Simulation summary

amorphous B63Mg23Si9P5 oxide | r2SCAN+rVV10 (remark: a learned potential made the glass) | density 2.255 g/cm³ | Young's modulus 48.5 GPa | mean coordination of the cations 3.68 | mean bond length 1.622 Å | formation energy -2.65 eV/atom
amorphous Co65Si20P15 | r2SCAN (remark: a learned potential made the glass) | density 7.363 g/cm³ | mean coordination 11.6 | mean bond length 2.476 Å | formation energy -0.222 eV/atom
amorphous (ZnO)₀.₄₀₉(In₂O₃)₀.₁₃₆(SnO₂)₀.₂₅(MgO)₀.₂₀₅ | r2SCAN+rVV10 (remark: a learned potential made the glass) | density 5.812 g/cm³ | Young's modulus 105 GPa | mean coordination of the cations 5.01 | mean bond length 2.061 Å | formation energy -1.87 eV/atom
a-Y0.47Si0.39Zr0.14O1.636N0.086 | r2SCAN (remark: a learned potential made the glass) | static dielectric constant 12.7